First-principles data

zero-bias junction of FE Hf0.5Zr0.5O2(001) (Pca2_1) with Ti-terminated TiN(111) on both sides, 8 cation planes thick, ordered alloy, rock-salt TiN strained to fit the film, single domain, polarization counted from cubic fluorite, with Al in place of all the outermost cations and 1/2 O removed for each outermost cation at its top interface, polarized away from the top interface; RPBE on r2SCAN+rVV10 geometries (remark: not checked against measurements; the film became distorted at an interface); out-of-plane electric field in the film (negative when opposite to the polarization) -6.4 MV/cm
monoclinic hafnium(IV) oxide, lutetium substitutional on hafnium neighboring a vacancy on the oxygen sublattice, charge 0, spin 1/2, on the O site with 3 Hf at a mean 2.08 Å, about C1 symmetry, nucleus: O with 3 Hf at 2.04 to 2.17 Å, 3.73 Å from the atom with the most spin; r2SCAN on HSE06 geometries (remark: in a test radical the isotropic part was over 25% off the all-electron value); isotropic ¹⁷O hyperfine constant A_iso -10.2 MHz; ¹⁷O anisotropic hfi parameter (A∥ − a)/2 -1.94 MHz
H diffusion along the coincidence interface of Cu(111) with N-terminated WC-type TaN(0001), 4:3 heterointerface supercell, azimuthal angle 30°, misfit strain of -0.6% and -0.6% accommodated in TaN; r2SCAN meta-GGA (remark: this method missed its lab check; an idealized interface); Q = E_f + Em along [-101] (E_f = 0 if no defect must form) 0.92 eV; Q = E_f + Em along [1-21] (E_f = 0 if no defect must form) 0.92 eV; activation energy in the easiest direction minus the bulk value 0.56 eV; segregation-corrected activation energy difference, Qgb + E_seg − Q_bulk (easiest direction) 0.00 eV
Ga grain-boundary diffusion in fcc Cu along the Σ5 (310)[001] symmetric tilt boundary; r2SCAN meta-GGA (remark: this method missed its lab check); Em of the substitutional Ga–Cu vacancy pair along [001] 0.63 eV; Em of the substitutional Ga–Cu vacancy pair along [1-30] 0.76 eV; gallium interstitial or interstitialcy migration barrier in the [001] direction 0.47 eV; gallium interstitial or interstitialcy migration barrier in the [1-30] direction 0.72 eV
BH3* → BH2* + H* on Ru(0001) precovered with 1.3 hfac nm⁻², 1.59 nm² cell, hfac: hexafluoroacetylacetonate; harmonic transition-state theory on r2SCAN+rVV10//rev-vdW-DF2 (remark: the same calculation in rev-vdW-DF2 missed its lab check on clean surfaces' barriers); log10 kf(200 °C) in s⁻¹ 11.2; log10 kf(300 °C) in s⁻¹ 11.6; log10 kf(400 °C) in s⁻¹ 11.9; log10(k_rev/s⁻¹) at 300 °C, per site at unit coverages 11.5
aqueous cleavage of the Si-O bond of SiF-O at a corner of the prism Si6O9, on the edge between its two triangles, whose other corners bear H (a cluster model of SiO2) by HF with H3O⁺, 3 additional explicit water molecules, 1 M preassociated etchant, associative pathway; r2SCAN-D4/SMD//B3LYP-D4 (remark: this method missed its lab check; the change with temperature is unreliable); log10 of the per-bond transition state theory rate in s⁻¹ at 80 °C with 1 M preformed etchant complex 1.5
one O atom on free-standing graphene with a six-carbon vacancy (one hexagon) functionalized with 6 F atoms, one per rim carbon; r2SCAN+rVV10 (remark: r2SCAN+rVV10 missed the one such barrier measured; only between two bound sites, not for getting free); barrier height for translocation through the sheet starting from where it lands 1.16 eV
4H-SiC (P63mc), interstitial C next to interstitial O, 4H polytype, charge -2, on the C site with 4 Si at 1.88 to 1.90 Å; r2SCAN meta-GGA (remark: such values missed their lab check; the frozen core may make Si's shifts 10 to 20% too large); initial-state ΔBE(Si 2p) vs. defect-free crystal (single atom at r = 3.3 Å from defect center) -1.23 eV; initial-state ΔBE(Si 2p) vs. defect-free crystal (single atom at r = 4.0 Å from defect center) -1.04 eV
Nb4N3 (#139), sodium substitutional on niobium, most favorable crystallographically distinct site, rich conditions limited only by the pure elements or spontaneous vacancies, no other intermetallics or compounds included; optB86b-vdW on r2SCAN geometries (remark: not checked against measurements); defect formation energy of dissolved Na, Nb-rich chemical potentials, bulk Na reference 1.56 eV; defect formation energy of dissolved Na, N-rich chemical potentials, bulk Na reference -0.45 eV
gas-phase dissociation PH2(hmds)⁻ (in loosely held pieces) → PH2 + hmds⁻, hmds: bis(trimethylsilyl)amido; ωB97M-V//ωB97X-D3(BJ) (remark: not checked against measurements; the ion is at best metastable); dissociation energy (T = 0 K) 0.40 eV
hydroxyl-terminated wurtzite ZnO(0001) with bridging OH at a surface density of 5.6 nm⁻², surface O atom (bonded to 2 Zn, and to In of the adsorbate; 0.1 Å above the adsorbate-free surface's top heavy atom) beside the adsorbed product of the step O-InMe(dmp)* + H2O → O-In(OH)(dmp)* + CH4 (earlier: InMe2(dmp) binds at O-H and loses Me as CH4; dmp = 3-dimethylaminopropyl), areal coverage of 0.92 per square nanometer; r2SCAN ΔSCF on r2SCAN+rVV10 geometries (remark: its lab check passed, but had no case like this; the slab has an unscreened polarization field; the product may have lower forms); O 1s core-level shift from the substrate line (final-state part only) -0.17 eV
aqueous cleavage of the Ga-O bond of Ga(OH)2(H2O)-OSn(OH)3 (a cluster model of an oxide of In, Ga, Zn or Sn, such as IGZO or ITO) by acid hydrolysis with H3O⁺, hydrolysis in 1 M etchant with 3 extra explicit solvent waters; LC-ωPBE-D3(BJ)/SMD//B3LYP-D4 (remark: this method missed its lab check; the change with temperature is unreliable; a structure keeps a stray imaginary mode; the metal has fewer neighbors than in many solids, so may react far more easily than its film; the metal may hold too few waters; ωB97M-V's barriers on metals are below measured ones; forms with a further bridge, which can be much lower, were left out); log10 k (Eyring, per bond, k in s⁻¹, 80 °C, 1 M etchant) 5.9; log10 k (Eyring, per bond, k in s⁻¹, 160 °C, 1 M etchant) 7.2
a-InGaZnO4 (cooling rate 270 K/ps), O atom (bonded to 2 In and 2 Ga; 3.16 Å from the defect) at an O vacancy with one H 4.0 Å away (charge -1; as H on metal; the missing O was bonded to 2 In and 1 Ga; the metals nearest to the vacant site are Zn at 1.7 Å, In at 2.0 Å, In at 2.5 Å, Zn at 3.0 Å and Ga at 3.5 Å); HSE06 on r2SCAN geometries (remark: such values missed their lab check; a learned potential made the glass; it may ionize in a larger cell; metals trap two of the electrons, and in HSE06 such forms are almost never as stable as charge +1); C_Q (e²qQ/h) of ¹⁷O 3.64 MHz
reaction 3 HfBr4(g) + 4 NH3(g) → Hf3N4(s) + 12 HBr(g); r2SCAN+rVV10//rev-vdW-DF2 (remark: this method missed its lab check, putting depositions too far uphill); electronic energy of reaction 8.40 eV; ΔrG at 200 °C, pi = 1 bar for every gas 4.55 eV; ΔrG at 300 °C, pi = 1 bar for every gas 4.02 eV; ΔrG at 400 °C, pi = 1 bar for every gas 3.50 eV
InSb (F-43m) with Ge replacing 1.56% of the Sb atoms (2.3×10²⁰ cm⁻³), ordered neutral dopants, r2SCAN+rVV10 lattice parameters of the pristine host, spin-orbit coupling neglected; LAK on r2SCAN geometries (remark: not checked against measurements); depth of the Fermi level below the VBM (pristine host, same hole density, compensating jellium) 0.126 eV
amorphous oxide of In and Ga in the atomic ratio 3:1, O atom (bonded to 3 In; 2.80 Å from the defect) at interstitial H (charge -1; as H on metal; nearest metals In at 1.8 Å, In at 1.9 Å, Ga at 2.8 Å, In at 3.1 Å and In at 3.4 Å); r2SCAN meta-GGA (remark: such values missed their lab check; a learned potential made the glass; usually not the lowest form at this charge); C_Q (e²qQ/h) of ¹⁷O 6.45 MHz; electric field gradient asymmetry parameter 0.33
amorphous oxide of Ga and Zn in the atomic ratio 5:1, Zn atom (bonded to 5 O at 1.91 to 2.23 Å), pristine structure from quench run 7; HSE06 on r2SCAN geometries (remark: such values missed their lab check; a learned potential made the glass); C_Q(⁶⁷Zn) 35.9 MHz
near-interface V_As at the cation-terminated In0.5Ga0.5As(001)/Al2O3 interface, 4.9 Å beneath interface 1 in In0.5Ga0.5As, upper cation-terminated (001) In0.5Ga0.5As–Al2O3 interface; TASK (remark: one site in one model; one charge is only metastable; the defect moves or rebonds away from this site; the same calculation in HSE06 missed its lab check); ε(-1/-3) − E_VBM, In0.5Ga0.5As 1.00 eV
bare Ge(100) slab with p(2×2) dimer buckling, C atom (in C8H13Pt; bonded to H, 2 C and Pt; one of 4 alike) of reacted Pt(MeCp)Me3 (split into C8H13Pt (on Ge) and CH3 (on Ge)), areal coverage of 0.78 per square nanometer; PBEsol ΔSCF on r2SCAN+rVV10 geometries (remark: its lab check passed, but had no case like this; other products may be lower); C 1s core ionization energy (relative to the vacuum level of the surface with no adsorbate, calibrated using one experimental peak) 289.41 eV
platinum (#225), [100] tensile deformation with full transverse and shear relaxation; r2SCAN meta-GGA (remark: a lower, probably false magnetic state was set aside; past the first instability in r2SCAN); ΔV/V0 at 7.5% tensile strain 1.9 %; ΔV/V0 at 10% tensile strain 2.8 %; ΔV/V0 at 12.5% tensile strain 3.8 %; ΔV/V0 at 15% tensile strain 5.1 %; ΔV/V0 at 17.5% tensile strain 6.4 %; ΔV/V0 at 20% tensile strain 7.7 %
reaction Mo(C6H6)2* + O* → Mo(cyclo[CCHCHCHCHCH])(C6H6)* + OH* on Mo(111); harmonic transition-state theory on RPBE//rev-vdW-DF2; log10(kf/s⁻¹) at 200 °C, per site at unit coverages 4.8; log10(kf/s⁻¹) at 300 °C, per site at unit coverages 6.2; log10(kf/s⁻¹) at 400 °C, per site at unit coverages 7.2
hydroxylated α-Al2O3(0001), with 15.3 bridging OH per nm², Nb atom (bonded to 5 Cl, and to O of the surface) of intact adsorbed NbCl5, coverage 0.73 per nm²; r2SCAN on r2SCAN+rVV10 geometries (remark: a bond of the surface opens; less sure, as electrons probably drifted into a level that the hole pulls down); Bader charge of Nb with the core hole (hole charge included) 2.21 e; number of electrons gained by the adsorbate on core-hole formation from Bader analysis, which overestimates the charge transfer 0.46
zinc-blende CdTe (F-43m), As on Te's site next to a vacancy of Te, charge +1, atom: Te with 4 Cd at 2.76 to 2.88 Å, 4.7 Å from the defect; HSE06 ΔSCF on r2SCAN geometries (remark: such values missed their lab check, which had only other elements); Te 3d core-level binding energy shift from the defect-free crystal 0.43 eV
amorphous phase of SnO2, reaction Sn-O + NH3 → Sn-NH2 + H-O of one molecule with one Sn-O bond, one bond chosen for a low-lying TS, d(Sn–O) = 2.05 Å, ∠Sn–O–Sn = 106° and 126° from this bond, 5 O on the attacked Sn, 3 Sn on the leaving O; PBE0-D3(BJ) on r2SCAN+rVV10 geometries (remark: not checked against measurements; a learned potential made the glass; other bonds change too; the search is unsure in glasses with a metal); reactant complex energy with respect to the isolated molecule and the empty glass -0.54 eV
the reaction Al(C2H5)2(Cp)* → Al(C2H5)(Cp)* + C2H5* on Al/Cu-terminated θ-CuAl2(101); optB88-vdW//rev-vdW-DF2 (remark: the same calculation in rev-vdW-DF2 missed its lab check); intrinsic activation energy of the surface step, from the adsorbed reactant 0.45 eV; TS energy vs. gas-phase reactant -0.99 eV
titanium(IV) oxide (#136), rutile-type, (001)[010] shear, all other stress components relaxed; DFT (PBEsol); true shear stress at a shear strain of 1.4% 1.67 GPa
surface step MoI4* + SiI3* → MoI3* + SiI4* at MoSi2(110) in its tetragonal phase with mixed Mo/Si termination; harmonic transition-state theory on optB88-vdW//rev-vdW-DF2 (remark: the same calculation in rev-vdW-DF2 missed its lab check on barriers; close to its periodic image, so may depend on the cell's size; no saddle was found on the path); log10(kf/s⁻¹) at 200 °C, per site at unit coverages 2.0; log10(kf/s⁻¹) at 300 °C, per site at unit coverages 4.1; log10(kf/s⁻¹) at 400 °C, per site at unit coverages 5.5; log10(k_rev/s⁻¹) at 300 °C, per site at unit coverages 13.1
amorphous oxide of In and Zn in the atomic ratio 1:5, In atom (bonded to 6 O; 3.20 Å from the defect) at interstitial H (charge +1; as a hydroxyl; nearest metals Zn at 2.3 Å, Zn at 2.4 Å, Zn at 2.5 Å, Zn at 2.6 Å and Zn at 3.1 Å); r2SCAN meta-GGA (remark: such values missed their lab check, which had only other elements; a learned potential made the glass); ¹¹⁵In quadrupolar coupling constant C_Q -242 MHz; electric field gradient asymmetry parameter 0.07
β-Ga2O3 (C2/m), Ti on Ga's site, charge 0, spin 1/2, on the Ga site with 6 O at a mean 2.00 Å, about Cs symmetry, nucleus: Ga with 4 O at 1.83 to 1.87 Å, 3.32 Å from the atom with the most spin; HSE06 hybrid DFT (remark: the isotropic part lacks core polarization); ⁶⁹Ga isotropic hyperfine coupling 4.29 MHz; Ga-69 dipolar hyperfine constant A_dip (A∥ = A_iso + 2A_dip) 0.58 MHz
α-cristobalite SiO2(101) with 4.9 single silanols per nm², band of the O-H stretch of OH bonded to Hf (the 2nd highest in wavenumber of 3 such; one mode per cell) at the reacting site after the step O-Hf(C5H5)(OH)2* + H2O → O-Hf(OH)3* + CpH (earlier: HfCp(NMe2)3 binds at O-H and loses NMe2 as HNMe2, then H2O replaces the grafted group's NMe2 with OH, releasing HNMe2 (twice)), 1.6 nm² cell; rev-vdW-DF2 (remark: not checked against measurements; the product may have lower forms); infrared band strength per cell for out-of-plane polarisation 13 km/mol
hexagonal lanthanum sesquioxide, iron substitutional on lanthanum, spin state with total moment 4 μB for defect charge -1 and 3 μB for defect charge -2; HISS (remark: it has rearranged away from the named sites); mass-weighted displacement ΔQ between charge states -1 and -2 7.93 amu^½ Å; largest atomic displacement between the -1 and -2 charge states 0.91 Å
aluminium nitride, zinc substitutional on aluminum neighboring a zinc substitutional on aluminum, charge +1, spin 3/2, about Cs symmetry, nucleus: N with 2 Al at 1.86 to 1.92 Å and 2 Zn at 1.99 Å, 3.27 Å from the atom with the most spin; HSE06 hybrid DFT; principal component of A(¹⁴N) with the smallest absolute value -0.35 MHz; principal component of A(¹⁴N) with the second-largest magnitude -4.30 MHz; largest-magnitude principal value of the ¹⁴N hyperfine tensor 19.5 MHz; core polarisation term of the ¹⁴N isotropic HFCC -9.21 MHz